Calculated properties

monoclinic CrVO$_{5}$ in Cc / r²SCAN+U / largest atomic magnetic moment: 0.98 μB / μ$_{0M}$: 0.17 T / energy gain of the FM state over the most stable alternative spin configuration: 3 meV per magnetic atom
K2FeIO6 in P-3m1 / r²SCAN / largest atomic magnetic moment: 3.87 μB / μ$_{0M}$: 0.00 T / energy gain of the FM state over the most stable alternative spin configuration: -82 meV per magnetic atom
monoclinic Li$_{2}$HfV$_{2}$O$_{5}$ in C2/c / r²SCAN / largest atomic magnetic moment: 2.02 μB / μ$_{0M}$: 0.00 T / energy gain of the FM state over the most stable alternative spin configuration: -304 meV per magnetic atom
orthorhombic K$_{2}$NiSe$_{2}$ in Ibam / r²SCAN / largest atomic magnetic moment: 1.32 μB / μ$_{0M}$: 0.00 T
TiCuSb in Cmcm / r²SCAN / largest atomic magnetic moment: 0.78 μB / μ$_{0M}$: 0.00 T / Fermi-level spin polarization magnitude: 0.0 % / energy gain of the FM state over the most stable alternative spin configuration: -11 meV per magnetic atom
monoclinic KNi$_{2}$O$_{4}$ in P2$_{1}$/m / r²SCAN+rVV10 (remark: the magnetic order is undecided) / largest atomic magnetic moment: 0.81 μB / μ$_{0M}$: 0.14 T / energy gain of the FM state over the most stable alternative spin configuration: 0.0 meV per magnetic atom
rhombohedral CrWCl$_{6}$ in R3 / r²SCAN+U+rVV10 / largest atomic magnetic moment: 2.81 μB / μ$_{0M}$: 0.37 T / energy gain of the FM state over the most stable alternative spin configuration: 1 meV per magnetic atom
Co5F14 in P-1 / r²SCAN+U / largest atomic magnetic moment: 3.10 μB / μ$_{0M}$: 0.15 T / energy gain of the FM state over the most stable alternative spin configuration: -75.8 meV per magnetic atom